First-principles data

Within r2SCAN, SrPdO3 [Cmcm] is found to have a ΔH_f of -1.6 eV/atom.
Within PBEsol, Hg₂As₃Br [C2/c] is found to have a frequency of the lowest Γ-point optical mode (negative values denote imaginary frequencies) of 25.59 cm^-1, a directionally averaged lattice thermal conductivity κ_L at 300 K of 0.653 W/m-K and an average κ_L at 300 K (isotopically pure) of 0.653 W/m-K.
BaIrRh [Imma] was studied in HSE06 (remark: without LO-TO splitting), where its ω_max(Γ) equals 174 cm^-1.
Mg3BN3 [P4/mmm] (+1.5% biaxial strain in the (001) plane) was studied in HSE06 (remark: without LO-TO splitting), where its ω_max(Γ) equals 1785 cm^-1.